Calculated properties

CH3CH(CH2)CH3-covered Al/Cu-terminated η2-CuAl(001) surface (axes b < c < a), slab cell with a surface area of 1.23 nm²; optB88-vdW//rev-vdW-DF2 (remark: not checked against measurements); mean formation energy per adsorbate at 0.8 per nm², against CH4(g) and H2(g): 1.58 eV; mean formation energy per adsorbate at 1.6 per nm², against CH4(g) and H2(g): 1.56 eV; mean formation energy per adsorbate at 2.4 per nm², against CH4(g) and H2(g): 1.58 eV; mean formation energy per adsorbate at 3.2 per nm², against CH4(g) and H2(g): 1.59 eV; mean formation energy per adsorbate at 4.1 per nm², against CH4(g) and H2(g): 1.68 eV; mean formation energy per adsorbate at 4.9 per nm², against CH4(g) and H2(g): 1.96 eV
an adlayer of atomic N on Al/Cu-terminated θ-CuAl2(101), 1.41 nm² cell; rev-vdW-DF2 (remark: not checked against measurements; the surface itself rearranges; lies above a mixture of thinner and denser layers in rev-vdW-DF2); E_f per adsorbate at 8.5 nm⁻² (average, referenced to N2(g)): -1.03 eV